Simulation summary

Crystal	Space group	Functional	Remark	Result
cubic ZnS(100)/Cu₃NbS₄(100), lattice match 2	-	r2SCAN+rVV10	-	shortest distance across 2.26 Å
Ba₂ZnBi₂(011) grown on hexagonal Si₃N₄(112̄0)	-	r2SCAN+rVV10 with HSE06 band edges	-	valence offset (film less substrate) 4.83 eV; conduction offset (film less substrate) -0.930 eV
CoSi₂(110)/KZnF₃(100) interface	-	r2SCAN+rVV10 with HSE06 band edges	this method failed a lab check: a barrier's change between two metals on one substrate	electron barrier 2.93 eV; hole barrier 3.44 eV
CrSb(101̄0)/cubic TaN(100)	-	r2SCAN+rVV10	-	work of separation 1.40 J/m²; shortest distance across 2.84 Å; contact potential 1.84 eV
F-43m SiGe(110) on Cmc21 Sr2Nb2O7(010)	-	r2SCAN+rVV10	-	work of separation 1.18 J/m²; shortest distance across 1.72 Å; interface dipole 1.23 eV
Ge(110)/LaOF(100), lattice match 3	-	r2SCAN+rVV10	-	work of separation 1.31 J/m²; shortest distance across 1.90 Å; interface dipole 2.82 eV
vertical BN/BiOI heterostructure of monolayers	-	r2SCAN+rVV10 with HSE06 band edges	-	electron barrier from the lower sheet into the upper 3.72 eV
Ca₄P₂O(001)/SrO(100)	-	r2SCAN+rVV10	-	work of separation 0.767 J/m²; shortest distance across 2.35 Å; interface dipole 1.72 eV
monolayer phosphorene on Pd(110)	-	r2SCAN+rVV10	the sheet didn't stay whole	unrelaxed work of separation 2.75 J/m²; spacing 1.80 Å; work function of the contact 4.84 eV; change of vacuum level on adding the sheet -0.169 eV
NbFeSb(100) grown on CuCrO₂(11̄02)	-	r2SCAN+rVV10 with HSE06 band edges	-	valence offset (film less substrate) 0.980 eV; conduction offset (film less substrate) -1.02 eV
BaSe(100)/monoclinic HfO₂(111̄)	-	r2SCAN+rVV10	-	work of separation 0.639 J/m²; shortest distance across 2.62 Å; interface dipole -0.796 eV
hexagonal Co₃InSn₂	P6̄m2, hexagonal	r²SCAN	-	volume 17 Å³ per atom
SmSF(001) grown on NaCl(100), lattice match 2	-	r2SCAN+rVV10 with HSE06 band edges	4f levels left out	valence offset (film less substrate) 1.20 eV; conduction offset (film less substrate) -3.45 eV
CoSi₂(111)/Ti₅Si₃(0001)	-	r2SCAN+rVV10	-	work of separation 3.48 J/m²; shortest distance across 2.32 Å; contact potential 2.32 eV
Ba₃P₄(110)/AlInAs₂(100) [zincblende (110)]	-	r2SCAN+rVV10	-	work of separation 0.708 J/m²; shortest distance across 2.36 Å; interface dipole -1.56 eV
WC(101̄0)/LaYO₃(001), lattice match 3	-	r2SCAN+rVV10	-	shortest distance across 1.43 Å
TiN on In2AsP(110)	-	r2SCAN with HSE06 band edges	this method failed a lab check: a barrier's change between two contacts on one III–V crystal; this method failed a lab check: a barrier's change between two nitrides or other such compounds on Si or Ge	electron barrier -0.153 eV; hole barrier 0.904 eV
In0.8125Al0.1875As0.1875P0.8125/InAs0.8125P0.1875 on InP(001)	-	HSE06 + SOC	-	electron barrier from the first layer into the second -0.547 eV; hole barrier from the first layer into the second -0.461 eV; calculated first layer's gap 1.52 eV; calculated second layer's gap 0.511 eV
Si(111)/RbAu(110)	-	r2SCAN+rVV10	-	shortest distance across 2.40 Å
FeCo8	I4/mmm	r²SCAN	-	largest atomic moment 2.93 μB; magnetisation 2.07 T; size of the spin polarisation at Fermi level 59 %; lead of parallel spins over the best other order 175 meV per magnetic atom
Al₀.₁₂₅Ga₀.₈₇₅As₀.₃₇₅Sb₀.₆₂₅/Al₀.₁₂₅Ga₀.₈₇₅As₀.₅Sb₀.₅ heterostructure, coherently strained to (001)-oriented InP	-	HSE06 + SOC	-	hole barrier from the first layer into the second 0.157 eV; calculated first layer's gap 0.828 eV
P6/mmm SrPd5(10-10) on I-42m Cu2ZnSiTe4(001)	-	r2SCAN+rVV10 with HSE06 band edges	this method failed a lab check: a barrier's change between two metals on one substrate	electron barrier 0.632 eV; hole barrier 0.246 eV
ZnS(001) with a Li overlayer	-	r2SCAN with HSE06 band edges	this method failed a lab check: a barrier's change between two contacts on one III–V crystal; this method failed a lab check: a barrier's change between two nitrides or other such compounds on Si or Ge	electron barrier 0.682 eV; hole barrier 2.68 eV
BaF₂(110) grown on rhombohedral GeTe(112̄0)	-	r2SCAN+rVV10 with HSE06 band edges	-	valence offset (film less substrate) -4.36 eV; conduction offset (film less substrate) 3.77 eV